{"formula": "beta-Si3N4", "sg": "No. 176", "case": "interstitial Pt", "xc": "hybrid DFT (HSE06)", "remark": "further charges may be stable", "(2+/+) level relative to the valence band maximum [eV]": 0.91, "(2+/+) level's depth below the conduction band minimum [eV]": 4.86, "(+/0) level relative to the valence band maximum [eV]": 1.86, "(+/0) level's depth below the conduction band minimum [eV]": 3.91, "(0/2-) level relative to the valence band maximum [eV]": 4.16, "(0/2-) level's depth below the conduction band minimum [eV]": 1.61}
{"formula": "cubic NbAg3S4", "sg": "No. 215", "case": "Cl atom occupying a S lattice site", "xc": "r2SCAN+rVV10 with HSE06 band edges", "(+/0) level relative to the valence band maximum [eV]": 1.38, "(+/0) level's depth below the conduction band minimum [eV]": 1.18, "(0/-) level relative to the valence band maximum [eV]": 1.61, "(0/-) level's depth below the conduction band minimum [eV]": 0.94}
{"formula": "tetragonal Ga2TeS2", "sg": "No. 109", "case": "Te-on-Ga antisite defect", "xc": "hybrid DFT (HSE06)", "remark": "further charges may be stable", "(-/3-) level relative to the valence band maximum [eV]": 2.15, "(-/3-) level's depth below the conduction band minimum [eV]": 0.87}
{"formula": "orthorhombic CaB4O7", "sg": "No. 31", "case": "Dy atom occupying a Ca lattice site", "xc": "r2SCAN with HSE06 band edges", "remark": "4f levels left out", "(+/-) level relative to the valence band maximum [eV]": 6.13, "(+/-) level's depth below the conduction band minimum [eV]": 2.46, "(-/2-) level relative to the valence band maximum [eV]": 7.67, "(-/2-) level's depth below the conduction band minimum [eV]": 0.92}
{"formula": "stannite CuZn2GaSe4", "sg": "I-42m", "case": "Li on Zn's site", "xc": "hybrid DFT (HSE06)", "(0/-) level relative to the valence band maximum [eV]": 0.06, "(0/-) level's depth below the conduction band minimum [eV]": 1.74}
{"formula": "monoclinic ZrO2", "sg": "P21/c", "case": "Sc on Zr's site next to Ti on Zr's site", "xc": "hybrid DFT (HSE06)", "(0/-) level relative to the valence band maximum [eV]": 0.57, "(0/-) level's depth below the conduction band minimum [eV]": 4.64, "(-/2-) level relative to the valence band maximum [eV]": 3.97, "(-/2-) level's depth below the conduction band minimum [eV]": 1.23}
{"formula": "triclinic BaPF7", "sg": "No. 2", "case": "Ba self-interstitial", "xc": "r2SCAN with HSE06 band edges", "remark": "further charges may be stable", "(2+/0) level relative to the valence band maximum [eV]": 4.39, "(2+/0) level's depth below the conduction band minimum [eV]": 4.29}
{"formula": "tetragonal ZnBa2N2", "sg": "No. 139", "case": "interstitial H", "xc": "hybrid DFT (HSE06)", "(+/0) level relative to the valence band maximum [eV]": 1.26, "(+/0) level's depth below the conduction band minimum [eV]": 0.01}